First-principles data

BaBe3O4 in P-62c | HSE06 | net magnetic moment μ 0.00 μB/atom
MgSiAsP in #24 | r²SCANh | net magnetic moment μ 0.00 μB/atom
L12 TaRh₃ | r2SCAN | modulus of elasticity in shear 165 GPa | E 416 GPa
CuAuS3 in C2/c | r²SCAN, with independent particles | imaginary refractive index k of the film at 365 nm 1.14 | film n at 365 nm 2.63
A15-type V₃Ge | r2SCAN | bandwidth of hyperbolic dispersion 0.00 eV | C* 1 | CIE L* 82 | a* (+ red, − green) 1 | b* (yellowness/blueness) 1 | lowest principal plasma energy 3.53 eV
ScTi₄N₅ in #71 | PBEsol with the coupling to phonons | electronic heat capacity coefficient γel 13.73 mJ/(mol K²)
C15 CaPt₂ in #227, (311) slab | r2SCAN | surface energy σ 1.42 J m-2
NaSn₄S₈ in #216 | r²SCAN+rVV10 | heat of formation -0.57 eV per atom
Hg₂SiF₅ in #8, (130) slab | r²SCAN+rVV10 | surface energy σ 0.28 J m-2
A-site-ordered perovskite NdCu₃Fe₄O₁₂ | r²SCAN+U (remark: 4f levels left out) | theoretical Kane energy at the minimum direct band gap 0.21 eV | theoretical energy of the absorption threshold above the fundamental gap 0.04 eV | birefringence Δn at 589 nm 0.000 | real part of the complex refractive index at 589 nm 2.24
Mg₆InGa₃ in #11 | r2SCAN | V/N 20.0 Å^3/atom
Sc₄Ir₇Si₆ in #229 | the Boltzmann equation for a metal (r²SCAN, scaled by Ziman's formula, with PBEsol's spin-orbit correction) | phonon-limited resistivity at 77 K from the Ziman formula (r2SCAN, including any spin-orbit correction) 8.14 uOhm cm